First-principles data

TaW₃O₁₄N in C2, no. 5 by r2SCAN+U → mass per unit volume 5.82 g/cm3
praseodymium yttrium telluride PrYTe₂ in R-3m, no. 166 by r2SCAN+rVV10 → mass per unit volume 6.57 g/cm3, formation energy ΔEcp relative to the most competing phases 23 meV atom⁻¹, N(EF) 0.53 per eV per atom
potassium phosphide KP₃ in P1, no. 1 by DFT (r2SCAN) → mass per unit volume 1.89 g/cm3, formation energy ΔEcp relative to the most competing phases 23 meV atom⁻¹, cohesive energy Ec 3.18 eV per atom
NiZnP₂O₇ in P2₁/c, no. 14 by r2SCAN+U → mass per unit volume 4.16 g/cm3, formation energy ΔEcp relative to the most competing phases -3 meV atom⁻¹
nickel nitrate in Pa-3, no. 205 by r2SCAN+U → mass per unit volume 2.98 g/cm3, formation energy ΔEcp relative to the most competing phases -135 meV atom⁻¹
NbTlI₃Br₂Cl in P1, no. 1 by r2SCAN+rVV10 → mass per unit volume 5.08 g/cm3, formation energy ΔEcp relative to the most competing phases 21 meV atom⁻¹, cohesive energy Ec 3.08 eV per atom
MgThSbN in P4/nmm, no. 129 by DFT (r2SCAN) → mass per unit volume 7.25 g/cm3, formation energy ΔEcp relative to the most competing phases -50 meV atom⁻¹, cohesive energy Ec 5.06 eV per atom
zinc selenide by DFT (r2SCAN) → mass per unit volume 5.27 g/cm3, formation energy ΔEcp relative to the most competing phases -527 meV atom⁻¹, cohesive energy Ec 2.85 eV per atom; vs expt.: density 5.266 g/cm³, cohesive energy 124.5 kcal/mol
FeCaSbO₅ in C2/c, no. 15 by r2SCAN+U → mass per unit volume 4.73 g/cm3, formation energy ΔEcp relative to the most competing phases 42 meV atom⁻¹
KAu in Cmcm by DFT (r2SCAN) → mass per unit volume 6.08 g/cm3, cohesive energy Ec 2.47 eV per atom
Ba₂C₁₂HF in P-6m2, no. 187 by DFT (r2SCAN) → mass per unit volume 3.99 g/cm3, formation energy ΔEcp relative to the most competing phases 5 meV atom⁻¹
HfSc₂MgDy₆S₁₄ in Pm, no. 6 by r2SCAN+rVV10 → mass per unit volume 5.68 g/cm3, formation energy ΔEcp relative to the most competing phases 26 meV atom⁻¹, N(EF) 0.20 per eV per atom
potassium aluminum tin phosphide KAl₃SnP₄ in P3m1, no. 156 by r2SCAN+rVV10 → mass per unit volume 2.87 g/cm3, formation energy ΔEcp relative to the most competing phases 26 meV atom⁻¹, cohesive energy Ec 3.93 eV per atom
Ga₃Ge₃RuSi₂AsO₈ in R3, no. 146 by DFT (r2SCAN) → mass per unit volume 5.13 g/cm3, formation energy ΔEcp relative to the most competing phases 366 meV atom⁻¹, cohesive energy Ec 4.90 eV per atom
actinium tin oxide Ac₈Sn₄O₃ in P4mm, no. 99 by r2SCAN+rVV10 → mass per unit volume 8.26 g/cm3, cohesive energy Ec 5.29 eV per atom, N(EF) 0.305 per eV per atom
ZnGe₂B₁₂ in Pnma, no. 62 by r2SCAN+rVV10 → mass per unit volume 3.95 g/cm3, formation energy ΔEcp relative to the most competing phases 19 meV atom⁻¹, cohesive energy Ec 5.69 eV per atom
TiTeSe2O8 in Aem2 by r2SCAN+rVV10 → mass per unit volume 5.21 g/cm3, cohesive energy Ec 4.34 eV per atom
lithium aluminum oxide Li₄Al₂₀O₃₁ in P1, no. 1 by DFT (r2SCAN) → mass per unit volume 3.58 g/cm3, formation energy ΔEcp relative to the most competing phases 31 meV atom⁻¹, cohesive energy Ec 6.18 eV per atom
CH in C2/c, no spin by r2SCAN+rVV10 → mass per unit volume 1.19 g/cm3, cohesive energy Ec 4.99 eV per atom, N(EF) 0.029 per eV per atom
magnesium pyrophosphate in Fdd2, no. 43, no spin by r2SCAN+U → mass per unit volume 3.09 g/cm3; vs expt.: Mg2P2O7 (monoclinic, P21/c): density 3.058 g/cm³
α-quartz SiO2 in P3221 by DFT (r2SCAN) → mass per unit volume 2.63 g/cm3, formation energy ΔEcp relative to the most competing phases -351 meV atom⁻¹, cohesive energy Ec 6.47 eV per atom; vs expt.: density 2.65 g/cm³ (β-quartz (low-temperature form, trigonal), 293 K), cohesive energy 1857 kJ/mol (α-quartz, 298 K, atomisation enthalpy at 25 °C)
VN in P63/mmc by DFT (r2SCAN) → mass per unit volume 6.38 g/cm3, cohesive energy Ec 5.98 eV per atom, N(EF) 0.314 per eV per atom; vs expt.: VN (Fm-3m): density 6.1 g/cm³ (300 K); VN (rock-salt, Fm-3m): cohesive energy 6.25 eV per atom
calcium scandium nitride Ca₄Sc₃N₅ in P-3m1, no. 164 by DFT (r2SCAN) → mass per unit volume 3.04 g/cm3, formation energy ΔEcp relative to the most competing phases 88 meV atom⁻¹, cohesive energy Ec 5.15 eV per atom, N(EF) 0.11 per eV per atom
Zr2OsIrSb2 in P-4m2 by DFT (r2SCAN) → mass per unit volume 10.53 g/cm3, formation energy ΔEcp relative to the most competing phases 36 meV atom⁻¹, cohesive energy Ec 6.08 eV per atom, N(EF) 0.92 per eV per atom